{"compound": "Rb4MgP2", "space_group": "No. 166", "method": "PET-MAD-S 1.6 (machine-learned potential)", "bulk modulus K [GPa]": 14}
{"compound": "CaCu4P2", "space_group": "No. 166", "method": "r2SCAN+D3(BJ)-ATM", "heat of formation [eV/atom]": -0.49}
{"compound": "zinc monoselenide", "space_group": "No. 156", "system": "with the lattice vectors of ZnS", "method": "PBEsol0", "calculated band-gap energy [eV]": 3.68, "observed": "unstrained ZnSe (phase not stated): band gap = 2.82 eV (direct (Γ), extrapolated to 0 K)"}
{"compound": "cadmium metagermanate ilmenite", "space_group": "No. 148", "method": "DFT-LDA", "calculated min. direct gap [eV]": 1.827}
{"compound": "Cs4AuCuAs2", "space_group": "C2/m", "system": "+1.5% uniaxial strain along [100], other dimensions held", "method": "r²SCAN", "lowest optical-branch frequency at the BZ center (negative for an imaginary mode) [cm^-1]": 32.78}
{"compound": "RhPdCu6", "space_group": "No. 123", "system": "with the lattice vectors of RhNiCu6", "method": "GGA-PBEsol", "electrical resistivity at 300 K [μΩ-cm]": 6.1}
{"compound": "cadmium(II) sulfide", "space_group": "No. 59", "method": "DFT-LDA", "calculated min. direct gap [eV]": 0.938, "observed": "CdS (P63mc): band gap = 2.4 eV (295 K)"}
{"compound": "AgAlSiO4", "space_group": "No. 82", "method": "PET-OMAD-S (machine-learned potential)", "second-order elastic constant C44 [GPa]": 37.94, "νH": 0.324, "aggregate compressional wave velocity VP [km s⁻¹]": 5.455, "polycrystalline transverse sound velocity [km s⁻¹]": 2.784, "Debye temperature ΘD from the average sound velocity [K]": 392.1}